First-principles data

Calculations on monoclinic Rh2Zr3Sc2 (C2/m) with DFT (r2SCAN) yield an Im ε_inter at ħω = 0.5 eV of 73, an Im ε_inter at ħω = 0.75 eV of 53, an Im ε_inter at ħω = 1 eV of 46, an Im ε_inter at ħω = 1.25 eV of 34, an Im ε_inter at ħω = 1.5 eV of 28 and an Im ε_inter at ħω = 2 eV of 21.